Calculations on F substituting for one Ni atom 3.4 Å beneath the (100) surface of ferromagnetic Ni with BEEF-vdW on rescaled rev-vdW-DF2 geometries (remark: the same calculation in rev-vdW-DF2 missed its lab check on pure metals) yield a substitution energy (F taken from gaseous HF minus ½ H2, Ni returned to ferromagnetic solid Ni) of 2.88 eV and a segregation energy (from the like site 5.2 Å deep, negative if this site is favored) of 0.01 eV.

Calculations on the band of the C-O stretch of O bonded to C and Ru (the higher in wavenumber of 2 such; one mode per cell) at the reacting site before the step W(CO)5* → W(CO)4* + CO* (earlier: W(CO)6 dissociates at its bond to CO) on pristine Ru(0001) slab (1.0 nm² cell) with DFT-PBEsol yield a mean length of the stretching bonds of 1.236 Å.

Calculations on vacancy-mediated In diffusion in tungsten carbide (WC) (P6̄m2, no. 187) (on W's site, paired with a vacancy of W, rich limits set by the pure elements or spontaneous vacancies, ignoring other compounds) with DFT-r2SCAN (remark: this method missed its lab check; diffusion in real samples may be far faster) yield an activation energy of diffusion with equilibrium vacancies (W-rich) of 9.79 eV and an activation energy of diffusion with equilibrium vacancies (C-rich) of 9.32 eV.

Calculations on Ge(111):Cl (one Cl atop each top-layer Ge atom) at an added Cl coverage of 4.8 per nm² (1.25 nm² cell) with rev-vdW-DF2//r²SCAN+rVV10 (remark: a rebuilt layer, which a real surface needn't reach; r2SCAN+rVV10 missed its lab check on level shifts) yield a shift of the vacuum level from the unmodified surface (against the potential deep in the slab) of 0.02 eV.

With rev-vdW-DF2, we obtain for TaBr5 adsorbed on Al-terminated Al3Ta(110) precovered with 7.2 CH3 per nm² (1.4 nm² cell) (remark: an adsorbed state may be short-lived; the layer has a lower arrangement that the search missed) a longest Ta-Br bond length within the adsorbate of 2.49 Å.

With DFT-HSE06, we obtain for O_i near the interfaces of ZrO₂ with a SiO₂ interlayer on Si(001) (1.5 Å into the amorphous SiO2 from interface 3, the second interface of SiO2 with ZrO2, bonded to 1 O + 1 Si at charge 0, bonded to 2 Si at charge -2, Fermi level at the VBM of Si, against O2 molecules) (remark: one site in one model; not checked against measurements) a formation energy (charge 0) of 0.95 eV.

Calculations on the aqueous cleavage of the Si-N bond of Si(NH2)2(OH)-NH2 (a cluster model of silicon nitride) by HO2⁻ (keeping its O-O bond) (3 further explicit waters, etchant at 1 mol/L, associative path) with PBE0-D3(BJ)/SMD//B3LYP-D4 (remark: this method missed its lab check; the change with temperature is unreliable; ωB97M-V's Si-N barriers are far below those from measured etch rates) yield a log10 of the Eyring rate per bond in s⁻¹ (80 °C, 1 mol/L of etchant) of 5.6.

Calculations on Ir at the Si position in zincblende Si₀.₅Ge₀.₅ (an ordered alloy, charge 0, spin 1/2, about C3v symmetry, nucleus: Si with 4 Ge at 2.40 Å, 6.9 Å from the atom with the most spin, mean of 3 alike) with DD-PBE0 on HSE06 geometries yield a net spin on the atom (in its Voronoi cell) of 0.003 electrons.

Calculations on the reaction MoCl5* → MoCl4* + Cl* on Si-terminated tetragonal MoSi2(112) precovered with 3.2 N(CH3)2 per nm² (1.24 nm² cell) with RPBE//rev-vdW-DF2 yield an energy of the transition state relative to the gas-phase reactant of 0.58 eV and an energy of the transition state less that on the clean surface, both relative to the gas of 2.63 eV.

With DFT-r2SCAN, we obtain for an In atom (bonded to 5 O; 3.48 Å from the defect) at an O vacancy holding one H (charge -1; as H on metal; the missing O was bonded to 2 In, 1 Ga and 1 Zn; nearest metals Ga at 2.1 Å, In at 2.1 Å, Zn at 2.5 Å, In at 2.5 Å and In at 3.6 Å) in a-InGaZnO (In:Ga:Zn = 3:2:1) (remark: such values missed their lab check, which had only other elements; a learned potential made the glass; metals trap two of the electrons, and in HSE06 such forms are almost never as stable as charge +1; includes a lasting rearrangement of the glass) a quadrupole coupling C_Q of ¹¹⁵In of -184 MHz and a field-gradient asymmetry η of 0.79.

Calculations on substitutional V on the Si site at the (111) extrinsic stacking fault in silicon (Si) (Fd3̄m, no. 227) (charge +1) with HSE06 on r²SCAN geometries (remark: not checked against measurements; the charge may not stay on the guest; the cell has no gap, so the charge may not stay on the guest) yield a segregation energy (on the site nearest the fault plane, negative if bound) of 0.017 eV and a segregation energy (on the lowest site near the fault, negative if bound) of -0.003 eV.

Calculations on an In atom (with a share of the trapped electrons; neighbours O at 2.18, 2.20, 2.30 and 2.38 Å; nearest metal Ga at 2.70 Å; 1.98 Å from the defect) at an O vacancy (charge 0; the missing O was bonded to 1 In and 3 Ga; nearest metals Ga at 1.4 Å, In at 2.0 Å, Ga at 2.3 Å, Ga at 2.6 Å and Ga at 3.5 Å) in a-InGaZnO (In:Ga:Zn = 1:2:1) with DFT-r2SCAN (remark: such values missed their lab check, which had only other elements; a learned potential made the glass) yield a quadrupole coupling C_Q of ¹¹⁵In of -264 MHz and a field-gradient asymmetry η of 0.88.

With DD-PBE0 on HSE06 geometries, we obtain for F on O's site next to Ti on Hf's site in HfO2 (Pca21) (charge -1, spin 1, on the O site with 3 Hf at a mean 2.10 Å, about C1 symmetry, nucleus: O with 3 Hf at 2.10 to 2.16 Å and 1 Ti at 2.19 Å, 2.19 Å from the atom with the most spin) (remark: the electron may be partly the host's own) an isotropic ¹⁷O hyperfine coupling a of 1.09 MHz, an axial ¹⁷O hyperfine coupling b (A∥ = a + 2b) of -1.15 MHz and a net spin on the atom (in its Voronoi cell) of 0.038 electrons.

Calculations on the band of the O-H stretch of hydrogen-bonded OH bonded to Ge (one mode per cell) at the reacting site after the step Ge-O-H* + HfCl4 → Ge-O-HfCl3* + HCl (earlier: GeCl4 binds at O-H and loses Cl as HCl, then H2O replaces the grafted group's Cl with OH, releasing HCl (three times)) on Q³ α-cristobalite SiO₂(101) surface (4.9 SiOH nm⁻²) (1.6 nm² cell) with rev-vdW-DF2 (remark: such values missed their lab check in r2SCAN+rVV10; the product may have lower forms) yield a harmonic wavenumber of 3117 cm-1.

With r²SCAN-D4//ωB97X-D3(BJ), we obtain for the product complex of the gas-phase protolysis MoO2(acac)2 + HI → MoO2(acac)I + Hacac (singlet; Hacac: acetylacetone (enol), acac: acetylacetonate) (remark: not checked against measurements) an enthalpy at 298 K relative to the separated reactants of -42.5 kJ/mol.

With HSE06-D3(BJ)//r²SCAN+rVV10, we obtain for the reaction PH3(g) + Cl* → PH2* + HCl(g) (exchange with a surface group; the molecule's H atom bonds to the surface group's Cl atom, and the rest of the molecule stays on the surface) at a surface Ga atom on otherwise clean GaSb(110) surface (a neighbouring Sb bears H, 1.58 nm² cell) (remark: not checked against measurements; the saddle may be that of another motion) an activation barrier (from the adsorbed state) of 1.18 eV, a transition-state energy (relative to the separated reactants) of 0.03 eV, a reverse barrier (from the adsorbed products) of 0.00 eV and an overall barrier (largest rise from any state to a later one, desorption included) of 1.78 eV.